an ordered RbAuSe₀.₅Te₀.₅(010) slab (Amm2, no. 38) (7.0 Å thick film) was studied in r²SCAN (remark: doubtful: the cells may differ in a second way, such as a distortion that only some of them made, so their differences needn't come from the stated change), where its electron affinity equals 2.39 eV.
Al substituting for Sn in Ag2FeSnS4 (Fmm2) (1 in 4) was studied in r²SCAN (remark: doubtful), where its net spin moment of the cell equals 0.091 μB and its largest spin moment on one atom equals 3.447 μB.
CaHe₂ZrF₆ (Fm-3m, no. 225) was studied in PET-MAD-S 1.6+D3(BJ) (machine-learned potential), where its volume equals 15.7 Å³/atom.
Within r²SCAN+D3(BJ), NbMoSe₄ (Pmma, no. 51) is found to have a bulk modulus of 47 GPa.
MoNb₄S₁₀ (R3m, no. 160) was studied in r²SCAN+D3(BJ), where its density of states within about 0.4 eV of the Fermi level equals 0.566 states/eV per atom.
Within TM, RbKCd2As2 (P4mm) is found to have a calculated widest gap near the Fermi level of 0.248 eV and a calculated gap between filled and empty levels of 0.248 eV.
Neutral antisite tungsten on the selenium sublattice (site 1 of 3) in ordered W₀.₂₅Mo₀.₇₅Se₁.₅Te₀.₅ (Imm2, no. 44) (24-site supercell) was studied in r²SCAN+rVV10, where its mean outward shift of the defect site's first shell of neighbours equals -0.041 Å and its largest shift of a host atom equals 0.191 Å.
Within OFR2, a neutral copper monovacancy in CuCo₄ (I4/mmm, no. 139) (supercell size: 25 atoms, chemical potential limit: Cu-rich) (remark: doubtful: it includes the strain energy of another functional's geometry) is found to have a defect formation energy of 1.54 eV.
Al4GaN3As2 (P1) was studied in r²SCAN, where its energy of mixing from Ga5N3As2 and Al5N3As2 in the C2 structure equals 17.18 meV/atom.
InScSe₂ (R-3m, no. 166) was studied in r²SCAN, where its hole mass (harmonic mean over directions) equals 0.207 m_e.
a BaH₂TeO₂F₄(100) slab (Pmn2₁, no. 31) (4.1 Å thick film) was studied in PBEsol, where its electron affinity equals 2.02 eV.
Within HSEsol+SOC, Ta2AlC MAX phase (P63/mmc) is found to have a calculated band gap of 0.00 eV. Measurements on it find a band gap of 0 eV (211 MAX phase, a metal, no gap).
Within r²SCAN, a Ra₂TeF₂(100) slab (I4/mmm, no. 139) (6.6 Å thick film) is found to have a surface energy of 0.87 J/m2.
Within r²SCAN, a neutral hydrogen monovacancy in KPO₂H₂ (C2/c, no. 15) (24-site supercell) (remark: doubtful) is found to have a calculated widest gap near the Fermi level of 2.058 eV.
CaAs₂ (Pnma, no. 62) was studied in LDA, where its volume equals 21.5 Å³/atom.
Within SCAN+rVV10, an atomically thin sheet of AlInS₂Se (Cmc2₁, no. 36) (2L) is found to have an ionization energy of 6.89 eV.
Within HSE06, a neutral Ca vacancy in Ca3Mg2Au3 (P-31m) (48-atom cell) is found to have a density of states within about 0.4 eV of the Fermi level of 0.431 states/eV per atom.
an Ag₈Au₃(100) slab (C2/m, no. 12) (8.7 Å thick film) was studied in PBEsol (remark: doubtful), where its density of states within about 0.2 eV of the Fermi level equals 0.292 states/eV per atom.
a CuAg(001) slab (P4/nmm, no. 129) (14.0 Å thick film) was studied in PBEsol, where its surface energy equals 1.13 J/m2.
Neutral antisite nickel on the palladium sublattice (next to 2 Co, 4 Fe, 4 Ni and 2 Pd) in Ni₆Pd₂CoFe₃ (Pm, no. 6) (24-site supercell) was studied in r²SCAN, where its density of states within about 0.4 eV of the Fermi level equals 0.565 states/eV per atom, its spin polarisation near the Fermi level equals -49.99 %, its net spin moment of the cell equals 32.99 μB and its largest spin moment on one atom equals 3.298 μB.
a Ba₄SbBiO(100) slab (I4mm, no. 107) (5.2 Å thick film) was studied in MACE-MPA-0 (machine-learned potential), where its surface energy equals 0.33 J/m2.
Within r²SCAN, tin replacing magnesium in Ga₇MgBa₂ (P-4m2, no. 115) (1 of 4 replaced) is found to have a lattice constant a of 4.579 Å, a lattice constant c of 11.02 Å, a mean distance from the doped site to its 4 nearest neighbours of 2.778 Å and a change in volume per atom of 0.600 %.
Within r²SCAN+D3(BJ)-ATM, ordered Mg₀.₅Cd₀.₅Se₀.₅Te₀.₅ (Cc, no. 9) is found to have a volume of 30.4 Å³/atom.
Within MS-PBEl, an Ag₂AuPt(11-20) slab (P-6m2, no. 187) (7.0 Å thick film) (remark: doubtful: it includes the strain energy of another functional's geometry) is found to have a surface energy of 1.22 J/m2.
Within HSE06, a Ni₃Ti₅(110) slab (P4/mmm, no. 123) (10.5 Å thick film) (remark: doubtful: it includes the strain energy of another functional's geometry) is found to have a surface energy of 1.95 J/m2.
Within r²SCAN, NbTa₄Ti₃C₄ (P3m1, no. 156) is found to have an energy of formation of -0.72 eV/atom.
Within r²SCAN, a neutral strontium monovacancy (site 3 of 3) in Ga₃Sr₃N₅ (P-1, no. 2) (44-site supercell) is found to have a net spin moment of the cell of 2 μB and a largest spin moment on one atom of 0.619 μB.
The (010) surface of Ta3MoAs3P (Cm) (5.0 Å film) was studied in HSE06, where its work function equals 4.43 eV.
Pb substituting for Ga in Nb2GaC (R-3m) (1 in 7) was studied in vdW-DF3-opt2, where its substitution energy equals 1.06 eV.
Within LDA, a neutral hydrogen interstitial in ordered Ga₀.₅Al₀.₅P₀.₈₇₅As₀.₁₂₅ (P1, no. 1) (32-atom supercell, referenced to the pure elements) (remark: doubtful: it includes the strain energy of another functional's geometry) is found to have a defect formation energy of 1.40 eV.
C substituting for N (4-fold site) in NaN3 (R-3m) (1 in 39) was studied in r²SCAN, where its net spin moment of the cell equals 1 μB and its largest spin moment on one atom equals 0.277 μB.
Cu₃Ni₃Ti₂ (R32, no. 155) was studied in LDA, where its density of states within about 0.2 eV of the Fermi level equals 0.490 states/eV per atom.